We ran r2SCAN+U on murdochite-type MnNi6O8 and found that its second-order elastic constant C11 is 328 GPa, its second-order elastic constant C12 is 113 GPa and its second-order elastic constant C44 is 88.6 GPa.

When ScPt7Ge2 (space group I4/mmm) is calculated with r2SCAN meta-GGA, the Im ε_inter at ħω = 3 eV is 17 and the Im ε_inter at ħω = 5 eV is 9.0.